DFT (PBEsol) predicts that PdCu<sub>2</sub>Zn<sub>2</sub> in #166 has a power reflection coefficient at 589 nm of 73.97 %, a n(589 nm) of 1.094, an optical extinction coefficient at a wavelength of 589 nm of 3.525, a n(193 nm) of 1.297 and an optical extinction coefficient at a wavelength of 193 nm of 1.599.
DFT (PBEsol) predicts that SbFeO<sub>3</sub> in #62 (remark: not the ground state; doubtful) has a power reflection coefficient at 589 nm of 31.16 %, a n(589 nm) of 2.119, an optical extinction coefficient at a wavelength of 589 nm of 1.608, a n(193 nm) of 1.934 and an optical extinction coefficient at a wavelength of 193 nm of 1.809.
r2SCAN meta-GGA gives Ga<sub>3</sub>Al<sub>3</sub>N<sub>5</sub>P in #25 ([010] axis strained uniaxially by -0.5%) a power reflection coefficient at 589 nm of 17.82 %, a n(589 nm) of 2.457, an optical extinction coefficient at a wavelength of 589 nm of 0.090, a n(193 nm) of 2.702 and an optical extinction coefficient at a wavelength of 193 nm of 1.759.
WC gives Nb<sub>4</sub>PbGaC<sub>2</sub> in #187 a power reflection coefficient at 589 nm of 51.12 %, a n(589 nm) of 3.598, an optical extinction coefficient at a wavelength of 589 nm of 2.882, a n(193 nm) of 1.781 and an optical extinction coefficient at a wavelength of 193 nm of 2.576.
r2SCAN meta-GGA gives CoIn<sub>4</sub>Cu<sub>5</sub> in #156 a power reflection coefficient at 589 nm of 81.64 %, a n(589 nm) of 1.469, an optical extinction coefficient at a wavelength of 589 nm of 5.091, a n(193 nm) of 0.551 and an optical extinction coefficient at a wavelength of 193 nm of 1.841.
r2SCAN meta-GGA gives TaCo<sub>2</sub>Al<sub>5</sub> in #139 (at a pressure of 3 GPa) a power reflection coefficient at 589 nm of 54.01 %, a n(589 nm) of 3.847, an optical extinction coefficient at a wavelength of 589 nm of 3.156, a n(193 nm) of 1.778 and an optical extinction coefficient at a wavelength of 193 nm of 2.686.
DFT (PBEsol) predicts that MnNiZn<sub>6</sub> in #139 (at a pressure of 12 GPa) has a power reflection coefficient at 589 nm of 54.66 %, a n(589 nm) of 2.328, an optical extinction coefficient at a wavelength of 589 nm of 3.076, a n(193 nm) of 1.030 and an optical extinction coefficient at a wavelength of 193 nm of 2.242.
r2SCAN meta-GGA predicts that V<sub>5</sub>RhAl<sub>2</sub> in #115 has a power reflection coefficient at 589 nm of 60.90 %, a n(589 nm) of 3.417, an optical extinction coefficient at a wavelength of 589 nm of 3.930, a n(193 nm) of 1.184 and an optical extinction coefficient at a wavelength of 193 nm of 2.041.